{"compound": "ScMgIn", "space_group": "P6_3/mmc", "method": "DFT-r2SCAN", "G [GPa]": 39.2, "modulus of elasticity in tension [GPa]": 97.2, "Poisson ratio": 0.24, "ρ_calc [g/cc]": 4.62, "bulk modulus −V(∂P/∂V) [GPa]": 62.1, "universal elastic anisotropy (AU)": 0.44}
{"compound": "CoGa2O4", "space_group": "Imma", "method": "r2SCAN+U", "G [GPa]": 87.2, "modulus of elasticity in tension [GPa]": 229, "Poisson ratio": 0.31, "ρ_calc [g/cc]": 6.06, "bulk modulus −V(∂P/∂V) [GPa]": 205, "universal elastic anisotropy (AU)": 0.36}
{"compound": "MnNi3", "space_group": "R-3m", "method": "DFT-r2SCAN", "G [GPa]": 91.2, "modulus of elasticity in tension [GPa]": 235, "Poisson ratio": 0.29, "ρ_calc [g/cc]": 8.58, "bulk modulus −V(∂P/∂V) [GPa]": 187, "universal elastic anisotropy (AU)": 0.37}
{"compound": "WF6", "space_group": "Pnma", "method": "r2SCAN+rVV10", "G [GPa]": 10.0, "modulus of elasticity in tension [GPa]": 24.6, "Poisson ratio": 0.23, "ρ_calc [g/cc]": 5.23, "bulk modulus −V(∂P/∂V) [GPa]": 15.1, "universal elastic anisotropy (AU)": 0.19, "experiment": "density = 4.56 g/cm³ (orthorhombic)"}
{"compound": "SrFeSn(PO4)3", "space_group": "R-3", "method": "r2SCAN+U", "G [GPa]": 49.5, "modulus of elasticity in tension [GPa]": 113, "Poisson ratio": 0.14, "ρ_calc [g/cc]": 3.84, "bulk modulus −V(∂P/∂V) [GPa]": 43.4, "universal elastic anisotropy (AU)": 1.1}
{"compound": "ZnSO4", "space_group": "Pnma", "method": "DFT-r2SCAN", "G [GPa]": 39.0, "modulus of elasticity in tension [GPa]": 101, "Poisson ratio": 0.29, "ρ_calc [g/cc]": 3.91, "bulk modulus −V(∂P/∂V) [GPa]": 77.1, "universal elastic anisotropy (AU)": 0.32, "experiment": "density = 3.883 g/cm³ (zinkosite, 298 K)"}
{"compound": "Ba3HfZr2O9", "space_group": "P-3m1", "method": "DFT-r2SCAN", "G [GPa]": 103, "modulus of elasticity in tension [GPa]": 257, "Poisson ratio": 0.24, "ρ_calc [g/cc]": 6.87, "bulk modulus −V(∂P/∂V) [GPa]": 166, "universal elastic anisotropy (AU)": 0.07}
{"compound": "Rh4AuAl5", "space_group": "P4/mmm", "method": "DFT-r2SCAN", "G [GPa]": 89.2, "modulus of elasticity in tension [GPa]": 232, "Poisson ratio": 0.30, "ρ_calc [g/cc]": 8.96, "bulk modulus −V(∂P/∂V) [GPa]": 194, "universal elastic anisotropy (AU)": 0.12}
{"compound": "Pd8Ga2Se", "space_group": "C2/m", "method": "DFT-r2SCAN", "G [GPa]": 30.3, "modulus of elasticity in tension [GPa]": 85.0, "Poisson ratio": 0.40, "ρ_calc [g/cc]": 10.5, "bulk modulus −V(∂P/∂V) [GPa]": 145, "universal elastic anisotropy (AU)": 0.97}
{"compound": "MgAlGe", "space_group": "Pnma", "method": "DFT-r2SCAN", "G [GPa]": 28.3, "modulus of elasticity in tension [GPa]": 74.4, "Poisson ratio": 0.31, "ρ_calc [g/cc]": 3.73, "bulk modulus −V(∂P/∂V) [GPa]": 66.6, "universal elastic anisotropy (AU)": 0.52}
{"compound": "SrZnInGa2", "space_group": "Imm2", "method": "DFT-r2SCAN", "G [GPa]": 34.8, "modulus of elasticity in tension [GPa]": 86.1, "Poisson ratio": 0.24, "ρ_calc [g/cc]": 6.10, "bulk modulus −V(∂P/∂V) [GPa]": 54.2, "universal elastic anisotropy (AU)": 0.07}
{"compound": "CaCu2Al2", "space_group": "I4/mmm", "method": "DFT-r2SCAN", "G [GPa]": 37.2, "modulus of elasticity in tension [GPa]": 96.4, "Poisson ratio": 0.29, "ρ_calc [g/cc]": 4.15, "bulk modulus −V(∂P/∂V) [GPa]": 78.2, "universal elastic anisotropy (AU)": 0.24}
{"compound": "orthorhombic lutetium molybdate", "method": "DFT-r2SCAN", "G [GPa]": 19.1, "modulus of elasticity in tension [GPa]": 47.7, "Poisson ratio": 0.25, "ρ_calc [g/cc]": 4.06, "bulk modulus −V(∂P/∂V) [GPa]": 27.7, "universal elastic anisotropy (AU)": 1.1}
{"compound": "Pd6Ag5Bi", "space_group": "Immm", "method": "DFT-r2SCAN", "G [GPa]": 37.2, "modulus of elasticity in tension [GPa]": 102, "Poisson ratio": 0.37, "ρ_calc [g/cc]": 11.5, "bulk modulus −V(∂P/∂V) [GPa]": 131, "universal elastic anisotropy (AU)": 2.5}
{"compound": "Mn2HfSe6", "space_group": "C2/m", "method": "r2SCAN+rVV10", "G [GPa]": 21.5, "modulus of elasticity in tension [GPa]": 53.2, "Poisson ratio": 0.24, "ρ_calc [g/cc]": 6.24, "bulk modulus −V(∂P/∂V) [GPa]": 28.0, "universal elastic anisotropy (AU)": 4.0}
{"compound": "Ca2PdAu3In2", "space_group": "P3m1", "method": "DFT-r2SCAN", "G [GPa]": 27.7, "modulus of elasticity in tension [GPa]": 74.3, "Poisson ratio": 0.34, "ρ_calc [g/cc]": 9.59, "bulk modulus −V(∂P/∂V) [GPa]": 76.7, "universal elastic anisotropy (AU)": 0.22}